Simulation summary

- HfTcSb (I4/mmm): DFT (r2SCAN) shear modulus 49.6 GPa, Young's modulus 131 GPa
- BaMnFe<sub>4</sub>O<sub>8</sub> (P-31m): r2SCAN+U volume 13.0 Å³ per atom
- Ni<sub>18</sub>GaO<sub>38</sub> (R-3): DFT (r2SCAN) formation energy -0.90 eV per atom
- ordered Sc<sub>0.2</sub>Ga<sub>0.8</sub>N (R3m): DFT (r2SCAN) calculated least direct gap 2.20 eV
- Sb4Te2S (R-3m): r2SCAN+rVV10 formation energy -0.12 eV per atom
- ZrNb<sub>3</sub>Mn<sub>8</sub>(001) slab (P-4m2): DFT (r2SCAN) surface energy 2.34 J/m²
- Zr<sub>2</sub>AgSi (P4/n): DFT (r2SCAN) density 6.82 g/cm³, energy above competing phases 111 meV/atom, cohesive energy 5.24 eV/atom, states at Fermi level 0.62 per eV per atom
- Co<sub>4</sub>Pd(121) slab (I4/m): r2SCAN+rVV10 work function 4.97 eV
- Ga2AlSbTe6 (P1): r2SCAN+rVV10 density 5.39 g/cm³, energy above competing phases 26 meV/atom, cohesive energy 3.09 eV/atom
- Li<sub>2</sub>AlBO<sub>4</sub> (I-4): DFT (r2SCAN) calculated band gap 6.85 eV
- CrAl3C3 (R3m): DFT (PBEsol) (remark: the magnetic order is undecided) net magnetic moment 0.00 μB per atom
- GaSnNO<sub>4</sub> (Pmn2<sub>1</sub>): r2SCAN+rVV10 calculated least direct gap 1.32 eV
- NiPd<sub>2</sub>Ag (P4/mmm): DFT (r2SCAN) shear modulus 54 GPa, Young's modulus 144 GPa
- LaWO5 (P-1): r2SCAN+rVV10 density 7.57 g/cm³, energy above competing phases 65 meV/atom, cohesive energy 6.64 eV/atom
- Nb2Rh2B3 (Cmc21): DFT (r2SCAN) formation energy -0.62 eV per atom
- Sr<sub>2</sub>NiGa<sub>5</sub>Si (Cmcm): DFT (r2SCAN) density 5.59 g/cm³, energy above competing phases 71 meV/atom, cohesive energy 3.48 eV/atom, states at Fermi level 0.41 per eV per atom